First-principles data

According to PET-OMat-S (machine-learned potential), cuprite (Cu2O) (-0.75% biaxial strain in the (001) plane) has an energy relative to the unstrained structure of -0.193 meV atom⁻¹ and an average in-plane stress (tensile positive) of 0.300 GPa.
According to MACE-MPA-0+D3(BJ) (machine-learned potential), a 2D sheet of Hf3TiS8 (+2% biaxial strain in its plane) has an energy relative to the unstrained structure of 9.375 meV atom⁻¹ and an avg. in-plane σ2D (tension > 0) of 1.943 N/m.
According to LDA, SnGe3Si12 (R3m, rhombohedral) (+1.5% biaxial strain in the (0001) plane) has an energy relative to the unstrained structure of 5.667 meV atom⁻¹ and an average in-plane stress (tensile positive) of 2.900 GPa.
According to EAM (force field), NiWMo2 (Cmm2, orthorhombic) (-1.6% uniaxial strain along [100]) has an energy relative to the unstrained structure of 3.459 meV atom⁻¹ and a stress along the uniaxial loading direction (positive for tension) of -4.570 GPa.
At the r²SCAN+D3(BJ) level, SrSbSe2F (P4/nmm, tetragonal) (+1.2% biaxial strain in the (001) plane) shows an energy relative to the unstrained structure of 0.896 meV atom⁻¹ and an average in-plane stress (tensile positive) of 1.394 GPa.
At the SevenNet-0 (machine-learned potential) level, SiGe (Imm2) (-2% biaxial strain in the (001) plane) shows an energy relative to the unstrained structure of 7.090 meV atom⁻¹ and an average in-plane stress (tensile positive) of -2.601 GPa.
At the PET-MAD-S 1.6 (machine-learned potential) level, a 2D sheet of HfZrSe2Te2 (+1% uniaxial strain along a shortest lattice vector) shows an energy relative to the unstrained structure of 0.682 meV atom⁻¹ and an in-plane uniaxial stress (+ tensile, − compressive) of 0.502 N/m.
At the CHGNet 0.3.0 (machine-learned potential) level, stishovite (SiO2) (P42/mnm) (+4.5% uniaxial strain along [110]) shows an energy relative to the unstrained structure of 21.52 meV atom⁻¹ and a stress along the uniaxial loading direction (positive for tension) of 18.75 GPa.